r2SCAN predicts that Co3FeGe [No. 63] has a calculated density of 8.85 g cm⁻³, a decomposition energy ΔE_d (compound minus competing phases) of 37 meV/atom, an atomization energy per atom of 4.67 eV/atom and a N(E_F) of 0.52 per eV per atom. r2SCAN gives Al2Si2O7 [C2/c] a calculated density of 3.19 g cm⁻³, a decomposition energy ΔE_d (compound minus competing phases) of 8 meV/atom and an atomization energy per atom of 6.44 eV/atom. In the lab, Al2Si2O7 (metakaolinite) shows a density of 2.6 g/cm³ (298 K). r²SCAN+rVV10 predicts that In3TeSe3 [No. 12] has a calculated energy gap of 0.72 eV. r2SCAN predicts that Sc4GeSe2(001) [No. 63] has a γ_surf of 0.85 J/m^2.